formula  case  functional  remark  result
amorphous Ta2O5 with 4.7 OH per nm²  reaction O-H* + Zr(NMe2)4 → O-Zr(NMe2)3* + HNMe2 (first ligand exchange), 1.27 nm² cell  RPBE//r²SCAN+rVV10  r2SCAN+rVV10 missed its lab check on barriers; a barrierless path may exist; a lower path may exist; one patch of a glass that a learned potential made  activation barrier (from the adsorbed state) 0.14 eV; transition-state energy (relative to the separated reactants) 0.47 eV; reverse barrier (from the adsorbed products) 0.55 eV
the gas-phase dissociative ionization e⁻ + AsHF2 → AsF2⁺ + H + 2 e⁻  -  B2GP-PLYP-D3(BJ)//ωB97X-D3(BJ)  not checked against measurements  thermochemical threshold energy at 0 K 11.81 eV
amorphous In-Ga-Zn oxide (In:Ga:Zn = 4:1:1)  O atom (bonded to 3 In and 1 Zn; 3.00 Å from the defect) at interstitial H (charge -1; as a hydroxyl; nearest metals Ga at 2.3 Å, In at 2.4 Å, In at 2.6 Å, Zn at 2.7 Å and In at 2.7 Å)  r2SCAN  such values missed their lab check; a learned potential made the glass; metals trap two of the electrons, and in HSE06 such forms are almost never as stable as charge +1  quadrupole coupling C_Q of ¹⁷O 2.65 MHz; field-gradient asymmetry η 0.55
0.25 ML O(hcp)/Ru(0001)-(2×2)  surface Ru atom (bonded to 9 Ru, and to As of the adsorbate; 1.2 Å below the adsorbate-free surface's top heavy atom) beside intact adsorbed AsH3, 0.99 nm⁻² coverage  r²SCAN+rVV10  at best metastable, as a reacted form is lower  shortest bond length Ru-Ru 2.59 Å; longest bond length Ru-Ru 2.71 Å; bond length Ru-As (to the adsorbate) 2.44 Å
aqueous cleavage of the Ga-O bond of Ga(OH)2(H2O)-OSn(OH)3 (a cluster model of an oxide of In, Ga, Zn or Sn, such as IGZO or ITO) by HF with H3O⁺  3 more waters included explicitly, 1 mol dm⁻³ etchant with its components already associated, metal first takes up the new ligand  ωB97M-V/SMD//B3LYP-D4  this method missed its lab check; includes the metal's uptake of water; the metal may hold too few waters; forms with a further bridge, which can be much lower, were left out  electronic energy of the reactant complex relative to the separated reactants -139.8 kJ/mol; electronic energy of the first transition state relative to the separated reactants (Ga-F forms and H transfer) -123.2 kJ/mol; electronic energy of the intermediate relative to the separated reactants (with the bond whole and a new group other than water on the metal) -186.8 kJ/mol; electronic energy of the second transition state relative to the separated reactants (Ga-O breaks) -154.3 kJ/mol; electronic energy of the product complex relative to the separated reactants -156.1 kJ/mol
bare a-InGaZnO4  reacted SiHCl3 (split into Cl2HSi (on O and Zn) and Cl (on Ga)), 0.86 nm⁻² coverage  r²SCAN on r²SCAN+rVV10 geometries  one small patch, and a learned potential made the glass; other products may be lower  shift of the vacuum level by the adsorbate (relative to the adsorbate-free surface) -0.17 eV
amorphous SiO2 surface with 1.4 free OH/nm²  etch step (*O)3Si(OH) + HF(g) + HF(g) → (*O)2SiF(OH) + *OH + HF(g) (HF breaking the Si-O back bond, with a second HF as the proton's relay), initial coordination shell of the reacting Si: 4 O at 1.62, 1.63, 1.65 and 1.66 Å, scissile bond 1.66 Å, supercell area 1.45 nm²  HSE06-D3(BJ)//r²SCAN+rVV10  one patch of a glass that a learned potential made; one site of one small amorphous model; the surface is metastable, as it has a lower form  calculated gap of the thin slab with its surface states (before the step) 6.89 eV; highest occupied level of the slab (before the step, relative to vacuum) -8.95 eV; lowest unoccupied level of the slab (before the step, relative to vacuum) -2.05 eV; calculated gap of the thin slab with its surface states (at the transition state) 6.90 eV; calculated gap of the thin slab with its surface states (after the step, with any gaseous product gone) 7.14 eV; highest occupied level of the slab (after the step, with any gaseous product gone, relative to vacuum) -8.70 eV
gaseous IrO2I⁺  doublet, cation of: iododioxoiridium  ωB97X-D3(BJ)  -  zero-point energy 0.189 eV